Simulation summary

[BEEF-vdW (Quantum ESPRESSO)] O2 on Mo(110) in the presence of 1/4 ML of O adatoms: energy barrier for O2 dissociation = 0.00 eV, O2 dissociative adsorption energy E_ads = -7.21 eV, φ of the starting surface before O2 is added = 5.07 eV
[PET-MAD (a learned potential)] O2 on bare (110)-oriented niobium: energy barrier for O2 dissociation = 0.00 eV, O2 dissociative adsorption energy E_ads = -11.7 eV
[PET-MAD (a learned potential)] O2 on Co(0001) at +3% strain, bare: energy barrier for O2 dissociation = 0.00 eV, O2 dissociative adsorption energy E_ads = -8.32 eV
[PET-MAD (a learned potential)] O2 on a monolayer of Pd on Re(0001), bare: energy barrier for O2 dissociation = 0.00 eV, O2 dissociative adsorption energy E_ads = -3.31 eV
[BEEF-vdW (Quantum ESPRESSO)] O2 on Ir(111), bare: energy barrier for O2 dissociation = 0.00 eV, O2 dissociative adsorption energy E_ads = -3.17 eV
[BEEF-vdW (Quantum ESPRESSO)] O2 on Re_ML/Ir(111) (ε = -3.6%, θ_O = 3/4 ML): energy barrier for O2 dissociation = 0.43 eV, O2 dissociative adsorption energy E_ads = -5.05 eV
[the mean of r2SCAN and BEEF-vdW] O2 on bare (111)-oriented silver: energy barrier for O2 dissociation = 0.90 eV, O2 dissociative adsorption energy E_ads = -0.474 eV
[PET-MAD (a learned potential)] O2 on Zn_ML/Ru(0001) (ε = -4.5%, θ_O = 1/4 ML): energy barrier for O2 dissociation = 0.00 eV, O2 dissociative adsorption energy E_ads = -6.41 eV